MgTi4C2N3 (space group Immm), dilute Zn solute by DFT-r2SCAN => heat of solution of Zn on Mg's site 2.37 eV, heat of solution of Zn on Mg's site at saturation 2.54 eV, change of volume by one atom of Zn on Mg's site 0.5 Å³
AlB2-type MgB2 (space group P6/mmm), dilute Zn solute by DFT-r2SCAN => heat of solution of Zn on Mg's site 1.14 eV, heat of solution of Zn on Mg's site at saturation 1.27 eV, change of volume by one atom of Zn on Mg's site -1.7 Å³, binding energy of Zn on Mg's site with a vacancy 0.09 eV